Calculated properties

When Be4OF6 in R3 is calculated with DD-r2SCANH, the minimum direct energy gap less the fundamental gap with the dielectric-dependent hybrid DD-r²SCANH is 0.04 eV.